Simulation summary

Task: estimate the HSEsol result for ZrMoS2Te2 (P3m1).
Answer: mean density of states in a window of roughly ±0.4 eV centred on E_F 0.215 states/eV per atom

Q: What does PET-OMAD-S (machine-learned potential) give for a neutral S-on-Re antisite defect (site 1 of 2) in Mo3Re2S7Te3 (Cm) (30-site supercell, all Δμ = 0 relative to the elemental phases) (remark: doubtful: it includes the strain energy of another functional's geometry)?
A: The E_f is 2.3 eV.

Q: What does HISS give for the (001) surface of MgV4S8 (F-43m) (4.9 Å film) (remark: doubtful: the cells may be in different spin or electronic states, so their differences needn't come from the stated change)?
A: The largest single-site spin moment (m_max) is 1.631 μ_B.

Q: What does HSE06 give for the (100) facet of Rb2TiF5 (Immm) (slab thickness = 10.0 Å)?
A: The largest single-site spin moment (m_max) is 0.781 μ_B.

Task: estimate the CAM-B3LYP result for Sr3Ca3Sn2Si (P-62c) (remark: doubtful: it includes the strain energy of another functional's geometry).
Answer: energy relative to the composition-weighted average of SrCaSn and SrCaSi in their P-62m forms 28.63 meV atom⁻¹

Task: estimate the HSE06 result for the V_Ba[0] defect (site 3 of 3) in ordered BaSe0.25Te0.75 (Pmmm) (cell size N_atoms = 32).
Answer: calculated maximum bandgap in the neighbourhood of the Fermi energy 2.117 eV and largest single-site spin moment (m_max) 0.274 μ_B

Task: estimate the PET-OMAD-S+D3(BJ) (machine-learned potential) result for ordered Ga0.5Al0.5P (C2/m).
Answer: V/N 20 Å³ per atom

Task: estimate the LDA result for NaHgPS4 (I-4).
Answer: CBM effective mass 0.39 mₑ

Task: estimate the LDA result for A15 V3Ge (Pm-3n).
Answer: mean density of states in a window of roughly ±0.4 eV centred on E_F 1.274 states/eV per atom

Task: estimate the r2SCAN result for Pt2Ni2Cu2Al9 (P-3m1).
Answer: mean density of states in a window of roughly ±0.4 eV centred on E_F 0.197 states/eV per atom

Task: estimate the MACE-MPA-0 (machine-learned potential) result for BaPdO3 (P63mc).
Answer: ΔE_f -1.6 eV atom⁻¹

Task: estimate the r2SCAN+rVV10 result for Ni substituting for Cu in V4AuCuC2 (P-6m2) (1 in 4).
Answer: substitution energy -0.3 eV

Q: What does HSE06 give for the Pb_Sn defect (3-fold site) in AgTlSn2Cl6 (P1) (site fraction 1/6)?
A: The calculated maximum bandgap in the neighbourhood of the Fermi energy is 3.885 eV and the calculated HOMO-LUMO gap is 3.885 eV.

Q: What does HSE06 give for the (100) facet of NpAs2 (neptunium diarsenide) (P4/nmm) (slab thickness = 9.8 Å)?
A: The net magnetization is 1.0 μ_B/atom.

Q: What does HSE06 give for the V_N[0] defect in ordered Ga0.75Al0.25N (I-42m) (cell size N_atoms = 32)?
A: The calculated maximum bandgap in the neighbourhood of the Fermi energy is 2.105 eV, the calculated HOMO-LUMO gap is 0.000 eV, the total magnetic moment per cell is 1 μ_B and the largest single-site spin moment (m_max) is 0.115 μ_B.
As measured, Ga0.75Al0.25N (alloy, amorphous) has an optical gap of 4.1 eV (film, from transmission cutoff near 300 nm, UV-visible transmission).

Q: What does r2SCAN give for the La_i[0] defect in LaYGa2Al2 (P-3m1) (cell size N_atoms = 24)?
A: The largest displacement of a host atom is 0.770 Å.

Task: estimate the PBEsol result for the P_O defect (3-fold site) in Bi12SnO20 (I23) (site fraction 1/20).
Answer: substitution energy 4.3 eV

Task: estimate the PBEsol result for KNaLiRhH6 (F-43m).
Answer: bulk modulus K 38 GPa

Task: estimate the PBEsol result for the (11-20) facet of V4InC2As (P-6m2) (slab thickness = 6.0 Å).
Answer: surface energy γ 2.6 J/m^2

Task: estimate the r2SCAN result for the (100) facet of BaSr2CaSb2O (I4mm) (slab thickness = 7.4 Å).
Answer: surface energy γ 0.8 J/m^2

Task: estimate the WC result for the V_K[0] defect in K2NaI3 (Immm) (30-atom host supercell, chemical potentials taken from the elemental phases) (remark: doubtful: it includes the strain energy of another functional's geometry).
Answer: E_f 4.3 eV

Task: estimate the rMS-RPBEl result for the Mo_Mg defect in MgVO3 (Cmcm) (16.7% Mo substitution).
Answer: total magnetic moment per cell 8 μ_B and largest single-site spin moment (m_max) 1.972 μ_B

Q: What does PBEsol give for a (0001)-oriented film of Pt2Cu (roughly 13 Å in thickness, outermost Pt sites occupied by Pd)?
A: The mean nearest-neighbor separation is 2.604 Å, the thickness between the outermost atoms is 10.81 Å and the shortest interatomic distance between a substituted site and the remainder of the film is 2.590 Å.

Task: estimate the r2SCAN+SOC result for the (100) facet of HfCuSiAs (P4/nmm) (slab thickness = 5.4 Å).
Answer: surface energy γ 1.9 J/m^2